First-principles data

* Pt4Al5Ge (Cmmm): WC average DOS within approximately ±0.2 eV of the Fermi level 0.308 states/eV per atom
* 6R-TaS2 (R3m), -2.4% uniaxial strain along [1-100]: LDA average DOS within approximately ±0.2 eV of the Fermi level 0.561 states/eV per atom
* CrMg2AuN (P4/mmm): MVS (remark: not the ground state) average DOS within approximately ±0.2 eV of the Fermi level 0.359 states/eV per atom, spin polarization around the Fermi energy 7.66 %, highest spin magnetic moment among all atomic sites 3.138 μ_B
* AuAl8 (I4/mmm), biaxial ε_∥ = +1.5%, (100) plane: r2SCAN-L average DOS within approximately ±0.2 eV of the Fermi level 0.332 states/eV per atom
* Pt2Ni2Ge3Si (Pm): PBEsol average DOS within approximately ±0.2 eV of the Fermi level 0.349 states/eV per atom
* AgTeS2 (Pmn21), at a pressure of 3 GPa: PBEsol average DOS within approximately ±0.2 eV of the Fermi level 0.260 states/eV per atom
* Sr2Ni3 (P-3m1): HSE06 average DOS within approximately ±0.2 eV of the Fermi level 0.527 states/eV per atom, Hill shear modulus 17.08 GPa, E_Hill 44.47 GPa, C11 112.1 GPa, C12 39.42 GPa, C13 6.28 GPa
* Sr2Ag3GaSn4 (P-4m2): r2SCAN-L (remark: doubtful) average DOS within approximately ±0.2 eV of the Fermi level 0.398 states/eV per atom